## Li4Ba (P6_3/mmc), (0001) facet, Li3Ba3-terminated, with Li beneath and, on the other side, Li-terminated, with 3 Li beneath
r²SCAN results
mean specific surface energy: 0.44 J/m²
isotropic part of the mean tensile surface stress: 0.1 N/m

## hexagonal Mn5Si3 (P6_3/mcm), (0001) facet, Mn3Si3-terminated, with 2 Mn beneath and, on the other side, terminated by 2 Mn, with Mn3Si3 beneath
r²SCAN results
mean specific surface energy: 1.74 J/m²
isotropic part of the mean tensile surface stress: 0.7 N/m

## Ca3Al2As4 (C2/c), (001) surface, ending in half a plane of Ca over Al
r²SCAN results
mean specific surface energy: 0.69 J/m²
isotropic part of the mean tensile surface stress: 0.1 N/m

## SrIr2As2 (I4/mmm), (001) facet, As-terminated, with 2 Ir beneath and, on the other side, Sr-terminated, with As beneath
r²SCAN results
mean specific surface energy: 0.65 J/m²
isotropic part of the mean tensile surface stress: 0.5 N/m

## Sn5Se7 (C2/m), (001) facet, Se-terminated, with Sn beneath
r²SCAN+rVV10 results
mean specific surface energy: 0.25 J/m²
isotropic part of the mean tensile surface stress: 0.2 N/m

## HoCd2 (P6/mmm), (0001) facet, Ho-terminated, with 2 Cd beneath and, on the other side, terminated by 2 Cd, with Ho beneath
r²SCAN results
mean specific surface energy: 1.09 J/m²
isotropic part of the mean tensile surface stress: 0.4 N/m

## Sc4Ni2IrCu (R-3m), (0001) facet, Cu-terminated, with Sc beneath and, on the other side, Sc-terminated, with Ni beneath
r²SCAN results
mean specific surface energy: 1.52 J/m²
isotropic part of the mean tensile surface stress: 1.4 N/m

## MnFeB2 (Amm2), (001) facet, Fe-terminated, with B beneath and, on the other side, Mn-terminated, with B beneath
r²SCAN results
mean specific surface energy: 2.55 J/m²
isotropic part of the mean tensile surface stress: 1.8 N/m